DFT results

Crystal	Space group	System	Theory	Result
monoclinic HfO2	P21/c	Ca on Hf's site next to N on O's site, charge -2, spin 1/2, on the O site with 4 Hf at a mean 2.20 Å, about C1 symmetry, nucleus: Hf with 6 O at 2.04 to 2.30 Å and 1 N at 2.14 Å, 2.14 Å from the atom with the most spin	HSE06	net unpaired spin inside the atomic Voronoi polyhedron -0.004 electrons; spin-up minus spin-down s occupation in the atom's PAW sphere -0.001 electrons; integrated p spin density inside the atomic PAW sphere -0.001 electrons; atomic d spin population ρ<sub>d</sub> (PAW sphere) -0.004 electrons
wurtzite GaN	P63mc	Re on Ga's site, charge +3, spin 1/2, about Cs symmetry, nucleus: N with 1 Re at 1.86 Å and 3 Ga at 2.06 to 2.14 Å, 1.86 Å from the atom with the most spin	r²SCAN on HSE06 geometries	net unpaired spin inside the atomic Voronoi polyhedron 0.042 electrons
HfZrO4	Pc	La on Zr's site next to a vacancy of O, polar orthorhombic phase, Hf and Zr in alternate (001) planes, charge 0, spin 1/2, on the O site with 1 Hf and 2 Zr at a mean 2.11 Å, about C1 symmetry, nucleus: La with 7 O at 2.30 to 2.81 Å, part of the defect, 3.71 Å from the atom with the most spin	DD-PBE0 on HSE06 geometries	net unpaired spin inside the atomic Voronoi polyhedron 0.199 electrons
4H-SiC	P63mc	Mg on Si's site next to interstitial F, 4H polytype, charge 0, spin 1/2, on the quasi-cubic site of Si, about Cs symmetry, nucleus: C with 3 Si at 1.85 to 1.86 Å and 1 Mg at 2.19 Å, with the most spin	r²SCAN on HSE06 geometries	net unpaired spin inside the atomic Voronoi polyhedron 0.584 electrons